DFT results

Crystal	Space group	Functional	Calculated least direct gap [eV]
CaTa2O6	P-31m	HSE06	5.88
BaZnGaF7	P2_1/c, No. 14	HSE06	7.42